Calculated properties

| Crystal | Symmetry | Functional | Result |
|---|---|---|---|
| trigonal ordered LiI0.8Br0.2 | P3m1, no. 156 | r2SCAN+rVV10 | average Bader charge of Li 0.89 e; average Bader charge of I -0.89 e; average Bader charge of Br -0.91 e |
| (C6H8N2)(C6I2F4) | P-1 | r2SCAN+rVV10 | average Bader charge of C 0.36 e; average Bader charge of H 0.06 e; average Bader charge of N -1.30 e; average Bader charge of I 0.29 e; average Bader charge of F -0.68 e |
| orthorhombic Zr3ZnAl | Cmcm, no. 63 | DFT (r2SCAN) | average Bader charge of Zn -0.97 e; average Bader charge of Al -1.16 e |
| hexagonal SrRh2Ga3 | P6/mmm, no. 191 | DFT (r2SCAN) | average Bader charge of Sr 1.33 e; average Bader charge of Rh -0.85 e; average Bader charge of Ga 0.12 e |
| orthorhombic Zn3Sn2O7 | Cmc21, no. 36 | DFT (r2SCAN) | average Bader charge of Zn 1.33 e; average Bader charge of Sn 2.58 e; average Bader charge of O -1.31 e |
| tetragonal Ag2BeSnS4 | I-4, no. 82 | DFT (r2SCAN) | average Bader charge of Ag 0.44 e; average Bader charge of Be 1.68 e; average Bader charge of Sn 1.59 e; average Bader charge of S -1.04 e |
| trigonal Cs2PbMnBr6 | P-3m1, no. 164 | r2SCAN+U+rVV10 | average Bader charge of Cs 0.87 e; average Bader charge of Pb 1.15 e; average Bader charge of Mn 1.34 e; average Bader charge of Br -0.70 e |
| orthorhombic Rb2CuTaS4 | Fddd, no. 70 | r2SCAN+rVV10 | average Bader charge of Rb 0.84 e; average Bader charge of Cu 0.46 e; average Bader charge of Ta 1.97 e; average Bader charge of S -1.03 e |
| triclinic TlPuO3(SeO3) | P1, no. 1 | r2SCAN+U | average Bader charge of Tl 0.89 e; average Bader charge of Pu 2.77 e; average Bader charge of Se 2.06 e; average Bader charge of O -0.95 e |
| monoclinic Mn4SiO4(TeO3)Cl2 | P21/m, no. 11 | r2SCAN+U+rVV10 | average Bader charge of Mn 1.54 e; average Bader charge of Si 3.31 e; average Bader charge of O -1.47 e; average Bader charge of Te 2.32 e; average Bader charge of Cl -0.75 e |
| monoclinic CaY2IrO6 | P21/c, no. 14 | DFT (r2SCAN) | average Bader charge of Ca 1.53 e; average Bader charge of Y 2.23 e; average Bader charge of Ir 1.73 e; average Bader charge of O -1.29 e |
| rhombohedral K5H4Br | R-3m, no. 166 | r2SCAN+rVV10 | average Bader charge of K 0.79 e; average Bader charge of H -0.78 e; average Bader charge of Br -0.82 e |